compound  symmetry  method  result  observed
(211) Y12Ni6Pb surface  Im-3, no. 204  r²SCAN  surface energy 1.2 J m-2  -
cobalt(II) telluride (CoTe)  P63/mmc, no. 194  r²SCAN  maximum atomic magnetic moment μ_max 1.53 Bohr magnetons; magnetisation μ0M 0.00 T; spin polarization ratio at the Fermi energy (absolute value) 0.00 %; magnetic energy difference ΔE = E_other − EFM (lowest-energy other order) -10 meV per magnetic atom  -
Ta3Co3C  Fd-3m  PBEsol  maximum atomic magnetic moment μ_max 0.80 Bohr magnetons; magnetisation μ0M 0.15 T; spin polarization ratio at the Fermi energy (absolute value) 43 %; magnetic energy difference ΔE = E_other − EFM (lowest-energy other order) 12 meV per magnetic atom  -
HP3-silicon disulfide  -  r²SCAN+rVV10  G 23 GPa; modulus of elasticity 56 GPa  -
KBa2Ga2F11  I4/mmm  GW (G0W0@HSE06)  calculated band gap 11.5 eV  -
HfPS  C2/m, no. 12  HSE06  E_f -1.3 eV atom⁻¹  -
AgIn2AsSe2  Cm  r²SCAN+rVV10  mass density 5.66 g/cm3; energy above the lowest-energy combination of other phases 23 meV atom⁻¹; cohesive energy 3.26 eV atom⁻¹  -
CaZn2As2  P-3m1, no. 164  r²SCAN+rVV10  bulk modulus K 68 GPa  -
BaZr(BO3)2  R-3c  r²SCAN+rVV10  E_f -3.2 eV atom⁻¹  -
ordered Ba0.5Sr0.5F2  I41/amd, no. 141  r²SCAN  mass density 4.64 g/cm3; energy above the lowest-energy combination of other phases 14 meV atom⁻¹; cohesive energy 5.42 eV atom⁻¹  -
(100) SrMgO2 surface  Pnma, no. 62  r²SCAN  surface energy 1.2 J m-2  -
VPt4  Cmmm  r²SCAN  net spin moment 0.0 μB/atom  -
alpha-Al4SiC4  -  diffusion Monte Carlo on cohesion (with LDA's fixed nodes)  diffusion Monte Carlo cohesive energy 5.68 eV atom⁻¹  -
Cd2Zn2TeS3  C2, no. 5  G0W0 with spin-orbit coupling  calculated band gap 2.3 eV  -
cadmium tetraphosphide (CdP4)  P21/c, no. 14  HSE06  calculated smallest valence-to-conduction band separation at the same k-point 1.21 eV; calculated electronic band gap Eg with SOC included 1.02 eV  band gap = 1.0 eV (monoclinic)
(100) cubic Laves phase SrRh2 surface  -  r²SCAN  work function Φ 3.2 eV  -